Computed values

H-Si(100) surface (2×1, 1 H on each dimer atom), etch step (*Si)2(*SiH)SnH + HCl(g) → (*Si)2SnHCl + *SiH2 (HCl breaking the Sn-Si dimer bond; Sn in place of the reacting Si atom), 1.18 nm² slab model | r2SCAN+rVV10 (remark: not checked against measurements) | binding energy of the reactant to the surface (negative if bound): -0.15 eV | relative energy of the product (separated reactants = 0): -0.64 eV